Task: estimate the hybrid DFT (HSE06) result for TiTaPtAl3 (Amm2).
Answer: density of states within about 0.2 eV of the Fermi level 0.289 states/eV per atom

Task: estimate the GAM result for MgSbS (Pmn2_1).
Answer: density of states within about 0.2 eV of the Fermi level 0.332 states/eV per atom

Q: What does DFT (PBEsol) give for AgNi2Co3 (P4/mmm)?
A: The density of states within about 0.2 eV of the Fermi level is 1.276 states/eV per atom, the spin polarisation near the Fermi level is -77.72 %, the shear modulus (Hill average) is 84.32 GPa, the Young's modulus (Hill average) is 221.9 GPa, the elastic constant C11 is 370.7 GPa and the elastic constant C12 is 95.60 GPa.

Task: estimate the DFT (PBEsol) result for NbTa2Mo3 (Amm2).
Answer: density of states within about 0.2 eV of the Fermi level 0.634 states/eV per atom, shear modulus (Hill average) 86.00 GPa, Young's modulus (Hill average) 230.4 GPa, Drude plasma energy (mean over directions) 7.403 eV, resistivity times mean free path, ρλ (mean over directions) 7.183 10⁻¹⁶ Ω m² and Poisson's ratio (Hill average) 0.339

Task: estimate the hybrid DFT (HSE06) result for Nb4AsP3 (Pmm2) ((001) plane strained biaxially by -1.5%).
Answer: density of states within about 0.2 eV of the Fermi level 0.107 states/eV per atom, energy relative to the unstrained cell 8.870 meV/atom and mean in-plane stress, positive in tension -5.938 GPa

Q: What does DFT (r2SCAN) give for Ta6NiPt3 (Amm2) ((100) plane strained biaxially by -1.5%)?
A: The density of states within about 0.2 eV of the Fermi level is 0.732 states/eV per atom, the energy relative to the unstrained cell is 9.496 meV/atom and the mean in-plane stress, positive in tension is -6.583 GPa.

Q: What does SCAN give for Mg3Cu2In (P4/mmm)?
A: The density of states within about 0.2 eV of the Fermi level is 0.286 states/eV per atom.

Q: What does rev-vdW-DF2 give for Ti6AuPd (Pm-3)?
A: The density of states within about 0.2 eV of the Fermi level is 1.216 states/eV per atom.

Task: estimate the DFT (r2SCAN) result for Ag3Cu (P6_3/mmc) (with the lattice vectors of Pt3Cu).
Answer: density of states within about 0.2 eV of the Fermi level 0.298 states/eV per atom

Q: What does DFT (LDA) give for TiSn (I4/mmm)?
A: The density of states within about 0.2 eV of the Fermi level is 0.988 states/eV per atom and the mean Fermi velocity is 3.094 10⁵ m/s.

Q: What does DFT (LDA) give for RuB2 (Pmmn) (sheared by +0.75% between the [001] and [100] axes)?
A: The density of states within about 0.2 eV of the Fermi level is 0.216 states/eV per atom, the energy relative to the unstrained cell is 0.153 meV/atom and the shear stress is 0.759 GPa.

Task: estimate the r2SCAN+SOC result for LuPd2Sn (Fm-3m) (+2.25% shear strain between [001] and [110]).
Answer: density of states within about 0.2 eV of the Fermi level 0.408 states/eV per atom, mean Fermi velocity 6.022 10⁵ m/s, energy relative to the unstrained cell 1.143 meV/atom and shear stress 0.924 GPa

Task: estimate the TM result for NbTiMo4 (Cmmm).
Answer: density of states within about 0.2 eV of the Fermi level 0.587 states/eV per atom

Q: What does MS-PBEl give for VTaAl6 (P4/mmm) (remark: doubtful: the average over energy may be far from the value at the Fermi level itself, and can even change the other way)?
A: The density of states within about 0.2 eV of the Fermi level is 0.159 states/eV per atom.

Task: estimate the hybrid DFT (HSE06) result for Pd2AgSn (P4/mmm).
Answer: density of states within about 0.2 eV of the Fermi level 0.331 states/eV per atom

Q: What does hybrid DFT (HSE06) give for YNiHgGe2 (I-4m2) (+2.25% (001) biaxial strain, out-of-plane dimension fixed)?
A: The density of states within about 0.2 eV of the Fermi level is 0.198 states/eV per atom, the energy relative to the unstrained cell is 12.24 meV/atom and the mean in-plane stress, positive in tension is 4.359 GPa.

Task: estimate the DFT (PBEsol) result for Zr3N2 (R-3m) (uniaxial strain ∥ [1-100]: -1.2%).
Answer: density of states within about 0.2 eV of the Fermi level 0.511 states/eV per atom, energy relative to the unstrained cell 0.693 meV/atom and uniaxial stress, positive in tension -2.651 GPa

Task: estimate the DFT (r2SCAN) result for BaAsF (Cmcm) ((001) plane strained biaxially by -1%) (remark: doubtful).
Answer: density of states within about 0.2 eV of the Fermi level 0.158 states/eV per atom

Q: What does DFT (PBEsol) give for LiSnP (P6_3mc) (with the lattice vectors of LiZnP)?
A: The density of states within about 0.2 eV of the Fermi level is 0.318 states/eV per atom.

Task: estimate the DFT (PBEsol) result for Li2CdSn (F-43m).
Answer: density of states within about 0.2 eV of the Fermi level 0.106 states/eV per atom, Drude plasma energy (mean over directions) 1.830 eV and resistivity times mean free path, ρλ (mean over directions) 89.37 10⁻¹⁶ Ω m²

Q: What does DFT (LDA) give for Ta2Al3Si (Fmmm)?
A: The density of states within about 0.2 eV of the Fermi level is 0.329 states/eV per atom.

Q: What does DFT (PBEsol) give for Ta2CuAl (I4/mmm)?
A: The density of states within about 0.2 eV of the Fermi level is 0.460 states/eV per atom, the mean Fermi velocity is 4.861 10⁵ m/s, the shear modulus (Hill average) is 69.83 GPa, the Young's modulus (Hill average) is 185.4 GPa, the elastic constant C11 is 223.3 GPa and the elastic constant C12 is 186.1 GPa.

Task: estimate the SOGGA result for Cd3Zn2Sn (P4/mmm) (remark: doubtful).
Answer: density of states within about 0.2 eV of the Fermi level 0.363 states/eV per atom

Q: What does DFT (r2SCAN) give for YZrNb2Ge2 (P4mm)?
A: The density of states within about 0.2 eV of the Fermi level is 0.675 states/eV per atom, the Drude plasma energy (mean over directions) is 3.486 eV, the Drude plasma energy (in the basal plane) is 3.662 eV, the Drude plasma energy (along c) is 3.107 eV, the resistivity times mean free path, ρλ (mean over directions) is 16.12 10⁻¹⁶ Ω m² and the resistivity times mean free path, ρλ (in the basal plane) is 14.72 10⁻¹⁶ Ω m².

Task: estimate the DFT (r2SCAN) result for InGa3N3As (Cm) (+1% biaxial strain in the (010) plane).
Answer: density of states within about 0.2 eV of the Fermi level 0.057 states/eV per atom, energy relative to the unstrained cell 2.515 meV/atom and mean in-plane stress, positive in tension 2.622 GPa

Q: What does DFT (r2SCAN) give for stannite Cu2MnSnSe4 ((001) plane strained biaxially by +2%)?
A: The density of states within about 0.2 eV of the Fermi level is 0.042 states/eV per atom, the spin polarisation near the Fermi level is 57.16 %, the largest spin moment on one atom is 4.423 μB, the energy relative to the unstrained cell is 3.755 meV/atom and the mean in-plane stress, positive in tension is 1.262 GPa.

Task: estimate the DFT (PBEsol) result for Ta2NbSi (Ama2) ((010) plane strained biaxially by -0.5%).
Answer: density of states within about 0.2 eV of the Fermi level 1.103 states/eV per atom, energy relative to the unstrained cell 0.807 meV/atom and mean in-plane stress, positive in tension -1.626 GPa

Task: estimate the DFT (LDA) result for La2PdZnAs2O2 (P-4m2) (+2.4% (110) biaxial strain, out-of-plane dimension fixed).
Answer: density of states within about 0.2 eV of the Fermi level 0.476 states/eV per atom

Task: estimate the AM05 result for Ba3CaMg2 (P4/mmm).
Answer: density of states within about 0.2 eV of the Fermi level 1.112 states/eV per atom

Task: estimate the WC result for CaLaCd2 (Fm-3m) (with the lattice vectors of CaLaRh2).
Answer: density of states within about 0.2 eV of the Fermi level 0.565 states/eV per atom and mean Fermi velocity 5.571 10⁵ m/s

Q: What does N12-SX give for LaCoAl5 (P4/mmm)?
A: The density of states within about 0.2 eV of the Fermi level is 0.210 states/eV per atom.

Q: What does SCAN give for W3Mo3Al2 (R32)?
A: The density of states within about 0.2 eV of the Fermi level is 0.428 states/eV per atom.